Simulation summary

r2SCAN+rVV10 gives r-BN (R3m) (+1.5% uniaxial strain along [11-20]) (remark: doubtful) a mean lattice thermal conductivity at 300 K of 312.8 W/(m K), a lattice thermal conductivity across the c axis at 300 K of 463.4 W/(m K), a lattice thermal conductivity along the c axis at 300 K of 11.54 W/(m K) and a mean lattice thermal conductivity at 300 K with a single isotope of each element of 369.7 W/(m K). Experimentally, unstrained BN (h-BN, P63/mmc) has a thermal conductivity of 602 W/(m K) (in the basal plane, 298 K, trilayer, uncertainty 247). Experimentally, unstrained BN (hexagonal, P63/mmc) has a thermal conductivity of 1.7 W/(m K) (polycrystal, along c, 298 K, pyrolytic BN, textured). Experimentally, unstrained BN (phase not stated) has a thermal conductivity of 60 W/(m K) (ceramic, 298 to 373 K). DFT (PBEsol) gives the calcium mercury fluoride Ca$_3$HgF$_8$ (#221) (remark: doubtful: two programs disagree under PBEsol) a mean lattice thermal conductivity at 300 K of 3.346 W/(m K) and a mean lattice thermal conductivity at 300 K with a single isotope of each element of 3.353 W/(m K). PET-MAD-S 1.6 (machine-learned potential) predicts that ordered Mg$_{0.5}$Zn$_{0.5}$O (#115) has a mean lattice thermal conductivity at 300 K of 41.02 W/(m K), a lattice thermal conductivity across the c axis at 300 K of 45.55 W/(m K), a lattice thermal conductivity along the c axis at 300 K of 31.96 W/(m K) and a mean lattice thermal conductivity at 300 K with a single isotope of each element of 44.79 W/(m K). PET-OMAD-S (machine-learned potential) gives ordered Mg$_{0.2}$Zn$_{0.8}$O (#139) (biaxially strained by -0.75% in the (100) plane) a mean lattice thermal conductivity at 300 K of 8.071 W/(m K), a lattice thermal conductivity across the c axis at 300 K of 8.644 W/(m K) and a mean lattice thermal conductivity at 300 K with a single isotope of each element of 8.150 W/(m K). PET-OMat-S (machine-learned potential) gives Mg2SSe (P3m1) a mean lattice thermal conductivity at 300 K of 15.67 W/(m K), a lattice thermal conductivity across the c axis at 300 K of 16.87 W/(m K), a lattice thermal conductivity along the c axis at 300 K of 13.26 W/(m K) and a mean lattice thermal conductivity at 300 K with a single isotope of each element of 16.60 W/(m K). DFT (PBEsol) predicts that Ag$_2$SiS$_3$ (#36) (remark: doubtful) has a mean lattice thermal conductivity at 300 K of 0.513 W/(m K) and a mean lattice thermal conductivity at 300 K with a single isotope of each element of 0.515 W/(m K). PET-MAD-S 1.6 (machine-learned potential) predicts that ordered AlAs$_{0.25}$Sb$_{0.75}$ (#115) (+1% strain applied along the [100] axis) has a mean lattice thermal conductivity at 300 K of 33.80 W/(m K), a lattice thermal conductivity across the c axis at 300 K of 36.46 W/(m K), a lattice thermal conductivity along the c axis at 300 K of 28.49 W/(m K) and a mean lattice thermal conductivity at 300 K with a single isotope of each element of 34.60 W/(m K). PET-OMat-S (machine-learned potential) gives ordered Mg$_{0.5}$Zn$_{0.5}$Se (#115) a mean lattice thermal conductivity at 300 K of 12.99 W/(m K), a lattice thermal conductivity across the c axis at 300 K of 13.49 W/(m K), a lattice thermal conductivity along the c axis at 300 K of 12.00 W/(m K) and a mean lattice thermal conductivity at 300 K with a single isotope of each element of 13.76 W/(m K). r2SCAN meta-GGA gives LiGeP (R3m) (remark: doubtful: two programs disagree under PBEsol) a mean lattice thermal conductivity at 300 K of 3.691 W/(m K), a lattice thermal conductivity across the c axis at 300 K of 4.798 W/(m K) and a mean lattice thermal conductivity at 300 K with a single isotope of each element of 3.760 W/(m K). PET-OMAD-S (machine-learned potential) predicts that Zn$_2$MgSeTe$_2$ (#156) (+2.4% strain applied along the [0001] axis) has a mean lattice thermal conductivity at 300 K of 6.497 W/(m K), a lattice thermal conductivity across the c axis at 300 K of 6.530 W/(m K), a lattice thermal conductivity along the c axis at 300 K of 6.433 W/(m K) and a mean lattice thermal conductivity at 300 K with a single isotope of each element of 6.706 W/(m K). PET-MAD-S 1.6 (machine-learned potential) predicts that ordered MgS$_{0.5}$Te$_{0.5}$ (#160) (biaxially strained by +1.5% in the (0001) plane) has a mean lattice thermal conductivity at 300 K of 12.14 W/(m K), a lattice thermal conductivity across the c axis at 300 K of 13.33 W/(m K), a lattice thermal conductivity along the c axis at 300 K of 9.757 W/(m K) and a mean lattice thermal conductivity at 300 K with a single isotope of each element of 12.84 W/(m K). DFT (PBEsol) predicts that the hafnium tin oxide HfSnO$_4$ (#12) (remark: doubtful: two programs disagree under PBEsol) has a mean lattice thermal conductivity at 300 K of 13.18 W/(m K) and a mean lattice thermal conductivity at 300 K with a single isotope of each element of 13.29 W/(m K).